Calculations on ordered Rb$_{0.75}$Na$_{0.25}$F (Pm$\bar{3}$m) with AM05 yield a formation energy of -2.8 eV/atom.
Calculations on the (11$\bar{2}$0) facet of ordered Sn$_{0.75}$Ge$_{0.25}$ (P3m1) (9.1 Å film with H-terminated surfaces) with PET-OMat-S (machine-learned potential) yield a surface energy relative to the bulk and H2 molecules of 0.349 J/m².
Calculations on substitutional S on the As site (S$_\text{As}$) (site 2 of 2) in KNaMg$_{2}$As$_{2}$ (Pmm2) ((100)-oriented, in-plane biaxial strain of -1.5%, 1 of 8 sites doped) with DFT (PBEsol) yield a substitution energy of -0.4 eV.
Calculations on IrNiGeSi (Pmc2$_{1}$) with PET-OMat-S (machine-learned potential) yield a lowest optical phonon at the zone centre (negative if imaginary) of 96.81 cm⁻¹.
Calculations on the (11$\bar{2}$0) facet of gallium nitride (GaN) (R$\bar{3}$m) (slab thickness = 6.3 Å) with PBE+D3(BJ) yield an ionization energy of 4.1 eV. Measurements on GaN (P63mc) find an ionisation energy of 7.5 eV (p-type; sum of electron affinity and band gap).
Calculations on substitutional Ga on the In site (Ga$_\text{In}$) (site 2 of 2) in Mg$_{5}$In$_{2}$ (C2/m) (12.5% Ga-doped) with DFT (PBE) yield a density of states within about 0.4 eV of the Fermi level of 0.368 states/eV per atom.
With DFT-LDA, we obtain for TiNbAlC (P$\bar{3}$m1) a density of states within about 0.4 eV of the Fermi level of 0.341 states/eV per atom.
Calculations on Ca$_{2}$ZrTiO$_{6}$ (Fm$\bar{3}$m) with SevenNet-0 (machine-learned potential) yield a highest zone-centre vibration of the computed cell of 866.8 cm⁻¹.
Calculations on InGa$_{2}$P$_{2}$As (P3m1) with GFN1-xTB (tight binding) yield a shear modulus (Hill average) of 32.66 GPa, a Young's modulus (Hill average) of 84.54 GPa, an elastic constant C11 of 114.7 GPa, an elastic constant C12 of 46.01 GPa, an elastic constant C13 of 41.20 GPa and an elastic constant C33 of 131.0 GPa.
Calculations on a (001) film of sodium thallide (NaTl) (thickness ~8 Å, Rb replacing the outermost Na atoms) with DFT (PBEsol) yield a theoretical band gap of 0.0 eV.
Calculations on the neutral Ti vacancy (V$_\text{Ti}$) (site 3 of 3) in Ti$_{3}$Hf$_{2}$C$_{2}$N$_{3}$ (R3m) (40-atom simulation cell, with respect to the elemental phases) with DFT (PBEsol) yield a formation energy of 6.4 eV.
Calculations on the (010) facet of CoWP (Pnma) (slab thickness = 7.5 Å) with r2SCAN meta-GGA yield a density of states within about 0.2 eV of the Fermi level of 0.859 states/eV per atom.
With SevenNet-l3i5 (machine-learned potential), we obtain for the neutral Cl vacancy (V$_\text{Cl}$) in hexagonal perovskite cesium magnesium chloride (30-atom simulation cell, with respect to the elemental phases) a formation energy of 2.5 eV.
With DFT (PBE), we obtain for the (0001) facet of C40 chromium disilicide (P6$_{2}$22) (slab thickness = 6.4 Å) (remark: doubtful) a surface energy of 1.9 J/m2.
With DFT (PBEsol), we obtain for PdNiGeSi (Pmc2$_{1}$) (remark: without LO-TO splitting) a highest zone-center phonon frequency of 358 cm-1.
With DFT (PBE), we obtain for ZrSi2N4 (Pm) a theoretical band gap of 2.1 eV.
Calculations on the (100) facet of rutile chromium dioxide (P4$_{2}$/mnm) (slab thickness = 4.4 Å) with DFT (PBEsol) yield a work function of 5.8 eV.
With DFT-LDA, we obtain for the (110) surface of C (Fd-3m) (8.8 Å film, hydrogen-capped) a theoretical smallest direct gap of 2.159 eV. Experiment gives bulk C (diamond, Fd-3m) a smallest direct gap of 7.4 eV (300 K).
With SevenNet-l3i5+D3(BJ) (machine-learned potential), we obtain for Si$_{2}$GeO$_{6}$ (C222) a volume of 15 Å³/atom.
With DFT (PBEsol), we obtain for the (11-20) surface of delafossite CuGaO2 (R-3m) (7.4 Å film) an ionization energy of 4.7 eV.
With HSE06 hybrid DFT, we obtain for ilmenite cadmium metastannate a theoretical band gap of 2.7 eV. As measured, it has a band gap of 3.07 eV (ilmenite).
Calculations on the (100) facet of ordered Si$_{0.5}$Ge$_{0.5}$O$_{2}$ (P2$_{1}$) (slab thickness = 4.4 Å) with DFT (PBE) yield a surface energy of 0.5 J/m2.
With PET-OMAD-S (machine-learned potential), we obtain for the (11$\bar{2}$0) facet of InAlNSb (R3m) (slab thickness = 3.8 Å) a surface energy of 0.3 J/m2.
Calculations on the (111) facet of copper (Cu) (slab thickness = 16.4 Å) with BLYP yield a density of states within about 0.2 eV of the Fermi level of 0.303 states/eV per atom.
Calculations on Sr$_{2}$CoMnO$_{5}$ (P4/mmm) with WC (remark: doubtful) yield a density of states within about 0.4 eV of the Fermi level of 0.488 states/eV per atom and a spin polarisation near the Fermi level of -59.93 %.
With DFT (PBEsol), we obtain for the neutral Li interstitial (Li$_\text{i}$) in ordered Ge$_{0.9}$Si$_{0.1}$ (Cm) (supercell size: 30 atoms) a largest shift of a host atom of 0.099 Å.
With vdW-DF, we obtain for MnSe (R-3m) a largest spin moment on one atom of 4.290 μB.
With DFT (PBE), we obtain for a neutral Ta-on-W antisite defect (Ta$_\text{W}$) in TaW$_{2}$C$_{3}$ (P$\bar{6}$m2) (24-atom simulation cell, with respect to the elemental phases) (remark: doubtful: it includes the strain energy of another functional's geometry) a formation energy of 0.1 eV.
Calculations on the (100) facet of HfTiGe$_{2}$Si$_{2}$ (C2) (slab thickness = 8.8 Å) with DFT (PBE) yield a surface energy of 1.5 J/m2.
Calculations on ordered Sn$_{0.1}$Ge$_{0.1}$Si$_{0.8}$ (P1) with DFT (PBE) (remark: doubtful) yield a mean electron effective mass of 0.26 m_e.
Calculations on MnCoNi (P3m1) with MEAM (force field) yield an elastic constant C44 of 58.82 GPa, a Poisson's ratio (Hill average) of 0.330, a longitudinal speed of sound in a polycrystal of 5.722 km/s, a transverse speed of sound in a polycrystal of 2.881 km/s and an elastic Debye temperature of 427.6 K.
With DFT (PBEsol), we obtain for substitutional Ir on the Co site (Ir$_\text{Co}$) in CoNiSi$_{2}$ (Pmmm) ((100)-oriented, in-plane biaxial strain of -3.6%, 1 of 8 sites doped) a substitution energy of 0.5 eV.